Relaxed structures from a DFT study of the reaction H2S(g) → SH* + H* (dissociative adsorption) at two atoms of one trimer (bare As and bare As) on clean GaAs(111)B-2×2

They can include metastable forms and reference structures, such as a clean host or a free molecule. Learned potentials proposed many of the starting structures, and made any amorphous part.

A slab (As48Ga36H20S), relaxed in r2SCAN+rVV10 with the first 45 atoms held:
105
Lattice="13.834 0 0 6.917 11.9806 0 0 0 30" pbc="T T F"
H 3.171 0.087 6
H 5.406 1.204 6
H 12.173 2.704 6
H 10.088 4.08 6
H 12.323 5.197 6
H 5.256 6.697 6
H 17.005 8.073 6
H 5.406 9.191 6
H 12.173 10.691 6
As 4.611 0 6.51
As 11.528 3.994 6.51
As 4.611 7.987 6.51
H 11.528 0 7.4
H 1.153 1.997 7.4
H 8.07 1.997 7.4
H 4.611 3.994 7.4
H 8.07 5.99 7.4
H 14.987 5.99 7.4
H 11.528 7.987 7.4
H 8.07 9.984 7.4
H 14.987 9.984 7.4
Ga 4.611 0 8.97
Ga 11.528 0 8.97
Ga 1.153 1.997 8.97
Ga 8.07 1.997 8.97
Ga 4.611 3.994 8.97
Ga 11.528 3.994 8.97
Ga 8.07 5.99 8.97
Ga 14.987 5.99 8.97
Ga 4.611 7.987 8.97
Ga 11.528 7.987 8.97
Ga 8.07 9.984 8.97
Ga 14.987 9.984 8.97
As 0 0 9.785
As 6.917 0 9.785
As 3.458 1.997 9.785
As 10.375 1.997 9.785
As 6.917 3.994 9.785
As 13.834 3.994 9.785
As 3.459 5.99 9.785
As 10.376 5.99 9.785
As 6.917 7.987 9.785
As 13.834 7.987 9.785
As 10.376 9.984 9.785
As 17.293 9.984 9.785
Ga 13.785 0 12.199
Ga 3.501 2.019 12.225
Ga 10.416 1.978 12.224
Ga 6.866 3.994 12.2
Ga 3.502 5.97 12.225
Ga 10.418 6.013 12.225
Ga 13.782 7.988 12.2
Ga 10.417 9.963 12.225
Ga 17.334 10.005 12.223
Ga 6.893 0.001 12.269
Ga 13.815 3.997 12.269
Ga 6.898 7.985 12.269
As 2.301 0 12.837
As 9.217 3.994 12.838
As 16.134 7.987 12.836
As 9.228 0 13.071
As 5.771 2.006 13.132
As 12.689 1.99 13.123
As 2.314 3.995 13.078
As 5.771 5.981 13.131
As 12.688 6 13.131
As 9.23 7.987 13.081
As 5.772 9.991 13.123
As 12.687 9.976 13.131
Ga 2.307 0.002 15.194
Ga 9.224 3.996 15.195
Ga 16.141 7.99 15.193
Ga 9.389 0.003 15.569
Ga 12.597 1.852 15.602
Ga 5.674 2.153 15.618
Ga 2.488 3.998 15.58
Ga 5.677 5.833 15.616
Ga 12.594 6.15 15.615
Ga 9.403 7.986 15.584
Ga 12.588 9.829 15.616
Ga 19.518 10.129 15.603
As 4.525 0.001 16.195
As 1.197 1.929 16.178
As 8.114 2.071 16.185
As 11.446 3.997 16.188
As 8.115 5.917 16.189
As 15.033 6.066 16.185
As 18.363 7.987 16.187
As 15.029 9.914 16.179
As 8.115 10.057 16.184
As 18.434 11.979 16.724
As 4.601 3.994 16.768
As 11.518 7.987 16.768
As 3.728 0.002 18.511
As 1.578 1.248 18.5
As 8.524 2.737 18.508
As 10.666 3.984 18.508
As 8.515 5.227 18.507
As 15.431 6.755 18.503
As 17.582 7.998 18.507
As 15.431 9.242 18.5
As 8.487 10.747 18.506
H 11.731 0.384 19.381
H 12.591 1.738 20.465
S 11.871 0.631 20.702

A slab (As48Ga36H20S), relaxed in r2SCAN+rVV10 with the first 45 atoms held:
105
Lattice="13.834 0 0 6.917 11.9806 0 0 0 30" pbc="T T F"
H 3.171 0.087 6
H 5.406 1.204 6
H 12.173 2.704 6
H 10.088 4.08 6
H 12.323 5.197 6
H 5.256 6.697 6
H 17.005 8.073 6
H 5.406 9.191 6
H 12.173 10.691 6
As 4.611 0 6.51
As 11.528 3.994 6.51
As 4.611 7.987 6.51
H 11.528 0 7.4
H 1.153 1.997 7.4
H 8.07 1.997 7.4
H 4.611 3.994 7.4
H 8.07 5.99 7.4
H 14.987 5.99 7.4
H 11.528 7.987 7.4
H 8.07 9.984 7.4
H 14.987 9.984 7.4
Ga 4.611 0 8.97
Ga 11.528 0 8.97
Ga 1.153 1.997 8.97
Ga 8.07 1.997 8.97
Ga 4.611 3.994 8.97
Ga 11.528 3.994 8.97
Ga 8.07 5.99 8.97
Ga 14.987 5.99 8.97
Ga 4.611 7.987 8.97
Ga 11.528 7.987 8.97
Ga 8.07 9.984 8.97
Ga 14.987 9.984 8.97
As 0 0 9.785
As 6.917 0 9.785
As 3.458 1.997 9.785
As 10.375 1.997 9.785
As 6.917 3.994 9.785
As 13.834 3.994 9.785
As 3.459 5.99 9.785
As 10.376 5.99 9.785
As 6.917 7.987 9.785
As 13.834 7.987 9.785
As 10.376 9.984 9.785
As 17.293 9.984 9.785
Ga 13.782 0.001 12.199
Ga 3.501 2.018 12.224
Ga 10.417 1.977 12.224
Ga 6.866 3.994 12.199
Ga 3.501 5.969 12.224
Ga 10.417 6.012 12.224
Ga 13.782 7.987 12.199
Ga 10.417 9.962 12.224
Ga 17.334 10.006 12.224
Ga 6.896 0.001 12.27
Ga 13.813 3.994 12.27
Ga 6.896 7.987 12.271
As 2.3 0 12.834
As 9.216 3.994 12.833
As 16.134 7.987 12.834
As 9.23 0.001 13.078
As 5.771 2.006 13.13
As 12.687 1.988 13.13
As 2.313 3.993 13.077
As 5.771 5.981 13.131
As 12.687 5.999 13.129
As 9.23 7.987 13.079
As 5.771 9.993 13.129
As 12.687 9.975 13.129
Ga 2.307 0.001 15.191
Ga 9.223 3.996 15.189
Ga 16.141 7.988 15.191
Ga 9.402 0.006 15.579
Ga 12.588 1.842 15.612
Ga 5.677 2.154 15.613
Ga 2.488 3.994 15.578
Ga 5.68 5.832 15.615
Ga 12.588 6.144 15.613
Ga 9.402 7.984 15.581
Ga 12.59 9.826 15.612
Ga 19.507 10.14 15.613
As 4.528 0 16.186
As 1.195 1.926 16.177
As 8.115 2.074 16.183
As 11.44 3.993 16.19
As 8.116 5.915 16.189
As 15.03 6.062 16.178
As 18.362 7.986 16.187
As 15.03 9.914 16.177
As 8.113 10.055 16.178
As 11.517 0 16.765
As 4.602 3.993 16.765
As 11.518 7.986 16.765
As 3.74 0.001 18.503
As 1.59 1.244 18.495
As 8.504 2.748 18.506
As 10.66 3.992 18.509
As 8.506 5.238 18.513
As 15.423 6.744 18.496
As 17.572 7.987 18.503
As 15.423 9.23 18.496
As 8.508 10.738 18.497
H 9.797 2.703 21.797
H 10.47 4.506 21.917
S 9.263 3.921 21.968
